formula	symmetry	system	method	result	experimental value
LaYCu2O4	P-3m1	-	SevenNet-l3i5 (machine-learned potential)	volume per atom 17.1 Å³ per atom	-
In4NAs3	Pmm2	+1.5% (001) biaxial strain	hybrid DFT (HSE06)	calculated E_gap 0.00 eV	-
NiAs-type AlAs	P63/mmc	-	DFT (r2SCAN)	unit-cell parameter a 3.761 Å; c-axis lattice parameter 5.901 Å; mass per unit volume 4.681 g/cm3; average nearest-neighbor distance 2.625 Å; shortest Al–X distance (X in the first shell) 2.625 Å; longest Al–neighbour distance in the first coordination sphere 2.625 Å	AlAs (F-43m): density = 3.7 g/cm³
B6PBi3Sb2	P3m1	uniaxial strain ∥ [1-100]: +1.6%	DFT (r2SCAN)	unit-cell parameter a 3.766 Å; c-axis lattice parameter 18.21 Å; mass per unit volume 7.242 g/cm3; average nearest-neighbor distance 2.233 Å; shortest Sb–X distance (X in the first shell) 2.281 Å; longest Sb–neighbour distance in the first coordination sphere 2.300 Å	-